First-principles data

1. RuOCl2F in Immm, orthorhombic: r2SCAN+rVV10 maximum magnetic moment on an individual atom 1.13 μ_B, magnetic polarization J 0.00 T, E(lowest non-FM order) − E(FM) -220 meV per magnetic atom
2. CrCaN2 in P4/nmm, tetragonal: DFT-PBE maximum magnetic moment on an individual atom 1.34 μ_B, magnetic polarization J 0.00 T, magnitude of the spin polarization at the Fermi level 0.0 %, E(lowest non-FM order) − E(FM) -16 meV per magnetic atom